When gaseous BBr3(NHMe2) (name: tribromo(dimethylamine)boron) is calculated with ωB97M-V//ωB97X-D3(BJ), the bromine 4p content of the orbital vacated by vertical electron removal is 99 % and the root-mean-square radius of the orbital emptied on vertical ionisation is 2.3 Å.